{"compound": "InGa2N3", "space_group": "P63mc", "method": "DFT-LDA", "computed band gap [eV]": 0.59}
{"compound": "GaBNP", "space_group": "P-6m2", "system": "(0001) biaxial strain, ε = +2.4%", "method": "DFT-LDA", "computed band gap [eV]": 0.21}
{"compound": "LaIr3Ge2", "space_group": "P6/mmm", "system": "+1.5% uniaxial deformation along [1-100]", "method": "r2SCAN meta-GGA", "computed band gap [eV]": 0.00}
{"compound": "ordered Ta0.5Nb0.5N", "space_group": "Pmma", "system": "-1% uniaxial deformation along [010]", "method": "vdW-DF", "computed band gap [eV]": 0.00}